{"compound": "monoclinic CuPt4Sn", "space_group": "C2/m", "method": "DFT-r2SCAN", "plasma frequency [eV]": 5.87, "Fermi velocity vF (rms) [×10⁵ m/s]": 7.12, "ρ·λ [×10⁻¹⁶ Ω m²]": 10.6, "smallest intraband plasma frequency [eV]": 5.61, "Drude plasma energy (maximum over directions) [eV]": 6.05, "ρλ along the most favorable axis [×10⁻¹⁶ Ω m²]": 9.64}
{"compound": "orthorhombic Au4InTi", "space_group": "Pmmm", "method": "DFT-r2SCAN", "plasma frequency [eV]": 4.27, "Fermi velocity vF (rms) [×10⁵ m/s]": 5.30, "ρ·λ [×10⁻¹⁶ Ω m²]": 16.4, "smallest intraband plasma frequency [eV]": 2.76, "Drude plasma energy (maximum over directions) [eV]": 4.90, "ρλ along the most favorable axis [×10⁻¹⁶ Ω m²]": 12.6}
{"compound": "orthorhombic CuPdS2", "space_group": "Pmna", "method": "DFT-r2SCAN", "plasma frequency [eV]": 2.91, "Fermi velocity vF (rms) [×10⁵ m/s]": 4.56, "ρ·λ [×10⁻¹⁶ Ω m²]": 27.3, "smallest intraband plasma frequency [eV]": 2.37, "Drude plasma energy (maximum over directions) [eV]": 3.37, "ρλ along the most favorable axis [×10⁻¹⁶ Ω m²]": 21.0}
{"compound": "Zr2Co3Al", "space_group": "P63/mmc", "method": "DFT-r2SCAN", "plasma frequency [eV]": 2.89, "Fermi velocity vF (rms) [×10⁵ m/s]": 2.52, "ρ·λ [×10⁻¹⁶ Ω m²]": 16.1, "smallest intraband plasma frequency [eV]": 2.85, "Drude plasma energy (maximum over directions) [eV]": 2.98, "ρλ along the most favorable axis [×10⁻¹⁶ Ω m²]": 15.9}
{"compound": "tetragonal Al3Mo4", "space_group": "I4/mmm", "method": "DFT-r2SCAN", "plasma frequency [eV]": 3.34, "Fermi velocity vF (rms) [×10⁵ m/s]": 3.66, "ρ·λ [×10⁻¹⁶ Ω m²]": 20.2, "smallest intraband plasma frequency [eV]": 1.98, "Drude plasma energy (maximum over directions) [eV]": 3.85, "ρλ along the most favorable axis [×10⁻¹⁶ Ω m²]": 15.6}
{"compound": "La2Co3PtAs4", "space_group": "P-4m2", "method": "DFT-r2SCAN", "plasma frequency [eV]": 2.75, "Fermi velocity vF (rms) [×10⁵ m/s]": 3.82, "ρ·λ [×10⁻¹⁶ Ω m²]": 27.8, "smallest intraband plasma frequency [eV]": 2.30, "Drude plasma energy (maximum over directions) [eV]": 2.95, "ρλ along the most favorable axis [×10⁻¹⁶ Ω m²]": 24.2}
{"compound": "cubic Cu4InY", "space_group": "F-43m", "method": "DFT-r2SCAN", "plasma frequency [eV]": 0.91, "Fermi velocity vF (rms) [×10⁵ m/s]": 3.62, "ρ·λ [×10⁻¹⁶ Ω m²]": 257}
{"compound": "orthorhombic IrPd2Y5", "space_group": "Pbam", "method": "DFT-r2SCAN", "plasma frequency [eV]": 2.56, "Fermi velocity vF (rms) [×10⁵ m/s]": 2.94, "ρ·λ [×10⁻¹⁶ Ω m²]": 24.1, "smallest intraband plasma frequency [eV]": 1.92, "Drude plasma energy (maximum over directions) [eV]": 3.32, "ρλ along the most favorable axis [×10⁻¹⁶ Ω m²]": 15.1}
{"compound": "orthorhombic Al6GaMg", "space_group": "Amm2", "method": "DFT-r2SCAN", "plasma frequency [eV]": 9.74, "Fermi velocity vF (rms) [×10⁵ m/s]": 13.4, "ρ·λ [×10⁻¹⁶ Ω m²]": 7.26, "smallest intraband plasma frequency [eV]": 9.63, "Drude plasma energy (maximum over directions) [eV]": 9.82, "ρλ along the most favorable axis [×10⁻¹⁶ Ω m²]": 7.13}
{"compound": "orthorhombic CSbV3", "space_group": "Cmcm", "method": "DFT-r2SCAN", "plasma frequency [eV]": 2.31, "Fermi velocity vF (rms) [×10⁵ m/s]": 2.19, "ρ·λ [×10⁻¹⁶ Ω m²]": 22.1, "smallest intraband plasma frequency [eV]": 1.19, "Drude plasma energy (maximum over directions) [eV]": 3.48, "ρλ along the most favorable axis [×10⁻¹⁶ Ω m²]": 10.1}
{"compound": "monoclinic Ni2Rh2Zn3", "space_group": "C2/m", "method": "DFT-r2SCAN", "plasma frequency [eV]": 4.23, "Fermi velocity vF (rms) [×10⁵ m/s]": 3.84, "ρ·λ [×10⁻¹⁶ Ω m²]": 12.4, "smallest intraband plasma frequency [eV]": 3.34, "Drude plasma energy (maximum over directions) [eV]": 5.17, "ρλ along the most favorable axis [×10⁻¹⁶ Ω m²]": 9.04}
{"compound": "orthorhombic B6NbTa4", "space_group": "Cmmm", "method": "DFT-r2SCAN", "plasma frequency [eV]": 5.10, "Fermi velocity vF (rms) [×10⁵ m/s]": 6.83, "ρ·λ [×10⁻¹⁶ Ω m²]": 13.4, "smallest intraband plasma frequency [eV]": 4.79, "Drude plasma energy (maximum over directions) [eV]": 5.37, "ρλ along the most favorable axis [×10⁻¹⁶ Ω m²]": 12.0}
{"compound": "tetragonal Mg2NiSc2", "space_group": "I4/mmm", "method": "DFT-r2SCAN", "plasma frequency [eV]": 4.36, "Fermi velocity vF (rms) [×10⁵ m/s]": 5.54, "ρ·λ [×10⁻¹⁶ Ω m²]": 15.3, "smallest intraband plasma frequency [eV]": 2.63, "Drude plasma energy (maximum over directions) [eV]": 5.01, "ρλ along the most favorable axis [×10⁻¹⁶ Ω m²]": 12.1}
{"compound": "orthorhombic Au8In2Sn", "space_group": "Immm", "method": "DFT-r2SCAN", "plasma frequency [eV]": 5.59, "Fermi velocity vF (rms) [×10⁵ m/s]": 9.12, "ρ·λ [×10⁻¹⁶ Ω m²]": 15.1, "smallest intraband plasma frequency [eV]": 5.08, "Drude plasma energy (maximum over directions) [eV]": 6.49, "ρλ along the most favorable axis [×10⁻¹⁶ Ω m²]": 11.5}
{"compound": "tetragonal AuPaRu2", "space_group": "P4/mmm", "method": "DFT-r2SCAN", "plasma frequency [eV]": 5.49, "Fermi velocity vF (rms) [×10⁵ m/s]": 5.21, "ρ·λ [×10⁻¹⁶ Ω m²]": 9.35, "smallest intraband plasma frequency [eV]": 4.85, "Drude plasma energy (maximum over directions) [eV]": 5.78, "ρλ along the most favorable axis [×10⁻¹⁶ Ω m²]": 8.19}
{"compound": "tetragonal Al2Ga2La", "space_group": "P4/nmm", "method": "DFT-r2SCAN", "plasma frequency [eV]": 4.41, "Fermi velocity vF (rms) [×10⁵ m/s]": 6.36, "ρ·λ [×10⁻¹⁶ Ω m²]": 17.8, "smallest intraband plasma frequency [eV]": 3.95, "Drude plasma energy (maximum over directions) [eV]": 4.62, "ρλ along the most favorable axis [×10⁻¹⁶ Ω m²]": 17.1}
{"compound": "hexagonal Al2Cu3Zr3", "space_group": "P-62m", "method": "DFT-r2SCAN", "plasma frequency [eV]": 2.48, "Fermi velocity vF (rms) [×10⁵ m/s]": 2.24, "ρ·λ [×10⁻¹⁶ Ω m²]": 19.5, "smallest intraband plasma frequency [eV]": 1.77, "Drude plasma energy (maximum over directions) [eV]": 2.76, "ρλ along the most favorable axis [×10⁻¹⁶ Ω m²]": 16.6}
{"compound": "monoclinic Hf2Sc8Zr", "space_group": "C2/m", "method": "DFT-r2SCAN", "plasma frequency [eV]": 1.69, "Fermi velocity vF (rms) [×10⁵ m/s]": 1.57, "ρ·λ [×10⁻¹⁶ Ω m²]": 29.4, "smallest intraband plasma frequency [eV]": 1.44, "Drude plasma energy (maximum over directions) [eV]": 1.84, "ρλ along the most favorable axis [×10⁻¹⁶ Ω m²]": 23.4}
{"compound": "tetragonal Bi4In15Sb", "space_group": "P4/mmm", "method": "r2SCAN+rVV10", "plasma frequency [eV]": 7.15, "Fermi velocity vF (rms) [×10⁵ m/s]": 10.6, "ρ·λ [×10⁻¹⁶ Ω m²]": 11.0, "smallest intraband plasma frequency [eV]": 6.36, "Drude plasma energy (maximum over directions) [eV]": 7.51, "ρλ along the most favorable axis [×10⁻¹⁶ Ω m²]": 10.1}
{"compound": "La2IrPdAg", "space_group": "P4/nmm", "method": "DFT-r2SCAN", "plasma frequency [eV]": 3.79, "Fermi velocity vF (rms) [×10⁵ m/s]": 6.31, "ρ·λ [×10⁻¹⁶ Ω m²]": 22.6, "smallest intraband plasma frequency [eV]": 2.45, "Drude plasma energy (maximum over directions) [eV]": 4.31, "ρλ along the most favorable axis [×10⁻¹⁶ Ω m²]": 18.0}
{"compound": "monoclinic Ba2CaSr6", "space_group": "C2/m", "method": "DFT-r2SCAN", "plasma frequency [eV]": 1.90, "Fermi velocity vF (rms) [×10⁵ m/s]": 3.38, "ρ·λ [×10⁻¹⁶ Ω m²]": 51.4, "smallest intraband plasma frequency [eV]": 1.45, "Drude plasma energy (maximum over directions) [eV]": 2.22, "ρλ along the most favorable axis [×10⁻¹⁶ Ω m²]": 35.9}
{"compound": "orthorhombic BaS6Sc4", "space_group": "Cmcm", "method": "DFT-r2SCAN", "plasma frequency [eV]": 2.48, "Fermi velocity vF (rms) [×10⁵ m/s]": 3.31, "ρ·λ [×10⁻¹⁶ Ω m²]": 28.7, "smallest intraband plasma frequency [eV]": 1.15, "Drude plasma energy (maximum over directions) [eV]": 3.21, "ρλ along the most favorable axis [×10⁻¹⁶ Ω m²]": 18.5}
{"compound": "TiTa2Se6", "space_group": "C2/m", "method": "r2SCAN+rVV10", "plasma frequency [eV]": 3.78, "Fermi velocity vF (rms) [×10⁵ m/s]": 5.31, "ρ·λ [×10⁻¹⁶ Ω m²]": 18.8, "smallest intraband plasma frequency [eV]": 1.17, "Drude plasma energy (maximum over directions) [eV]": 4.70, "ρλ along the most favorable axis [×10⁻¹⁶ Ω m²]": 11.9}
{"compound": "trigonal Cd2EuSb2", "space_group": "P-3m1", "method": "r2SCAN+rVV10", "plasma frequency [eV]": 0.88, "Fermi velocity vF (rms) [×10⁵ m/s]": 3.59, "ρ·λ [×10⁻¹⁶ Ω m²]": 250, "smallest intraband plasma frequency [eV]": 0.54, "Drude plasma energy (maximum over directions) [eV]": 1.01, "ρλ along the most favorable axis [×10⁻¹⁶ Ω m²]": 203}
{"compound": "orthorhombic FO7W3", "space_group": "Cmmm", "method": "r2SCAN+U", "plasma frequency [eV]": 3.89, "Fermi velocity vF (rms) [×10⁵ m/s]": 7.88, "ρ·λ [×10⁻¹⁶ Ω m²]": 26.2, "smallest intraband plasma frequency [eV]": 0.32, "Drude plasma energy (maximum over directions) [eV]": 6.70, "ρλ along the most favorable axis [×10⁻¹⁶ Ω m²]": 8.81}
{"compound": "Hf3Ti3Sn", "space_group": "P63/m", "method": "DFT-r2SCAN", "plasma frequency [eV]": 1.37, "Fermi velocity vF (rms) [×10⁵ m/s]": 1.33, "ρ·λ [×10⁻¹⁶ Ω m²]": 38.2, "smallest intraband plasma frequency [eV]": 1.35, "Drude plasma energy (maximum over directions) [eV]": 1.40, "ρλ along the most favorable axis [×10⁻¹⁶ Ω m²]": 36.9}
{"compound": "rhombohedral CeSSeY", "space_group": "R3m", "method": "DFT-r2SCAN", "plasma frequency [eV]": 3.21, "Fermi velocity vF (rms) [×10⁵ m/s]": 4.22, "ρ·λ [×10⁻¹⁶ Ω m²]": 22.5, "smallest intraband plasma frequency [eV]": 2.45, "Drude plasma energy (maximum over directions) [eV]": 3.53, "ρλ along the most favorable axis [×10⁻¹⁶ Ω m²]": 19.3}
{"compound": "orthorhombic AlLa2Pt9", "space_group": "Cmmm", "method": "DFT-r2SCAN", "plasma frequency [eV]": 3.47, "Fermi velocity vF (rms) [×10⁵ m/s]": 4.22, "ρ·λ [×10⁻¹⁶ Ω m²]": 18.3, "smallest intraband plasma frequency [eV]": 3.30, "Drude plasma energy (maximum over directions) [eV]": 3.67, "ρλ along the most favorable axis [×10⁻¹⁶ Ω m²]": 16.8}
{"compound": "cubic BIr3Sc", "space_group": "Pm-3m", "method": "DFT-r2SCAN", "plasma frequency [eV]": 4.07, "Fermi velocity vF (rms) [×10⁵ m/s]": 4.63, "ρ·λ [×10⁻¹⁶ Ω m²]": 14.0}
{"compound": "triclinic Au2Nb2Ta3", "space_group": "P-1", "method": "DFT-r2SCAN", "plasma frequency [eV]": 4.09, "Fermi velocity vF (rms) [×10⁵ m/s]": 3.83, "ρ·λ [×10⁻¹⁶ Ω m²]": 12.3, "smallest intraband plasma frequency [eV]": 3.53, "Drude plasma energy (maximum over directions) [eV]": 4.88, "ρλ along the most favorable axis [×10⁻¹⁶ Ω m²]": 9.14}
{"compound": "AgIn4Bi", "space_group": "C2/m", "method": "DFT-r2SCAN", "plasma frequency [eV]": 5.05, "Fermi velocity vF (rms) [×10⁵ m/s]": 8.27, "ρ·λ [×10⁻¹⁶ Ω m²]": 17.4, "smallest intraband plasma frequency [eV]": 4.01, "Drude plasma energy (maximum over directions) [eV]": 5.96, "ρλ along the most favorable axis [×10⁻¹⁶ Ω m²]": 13.7}
{"compound": "tetragonal Ga3Ni2Ru", "space_group": "P4/mmm", "method": "DFT-r2SCAN", "plasma frequency [eV]": 5.36, "Fermi velocity vF (rms) [×10⁵ m/s]": 6.45, "ρ·λ [×10⁻¹⁶ Ω m²]": 11.4, "smallest intraband plasma frequency [eV]": 3.84, "Drude plasma energy (maximum over directions) [eV]": 5.97, "ρλ along the most favorable axis [×10⁻¹⁶ Ω m²]": 8.94}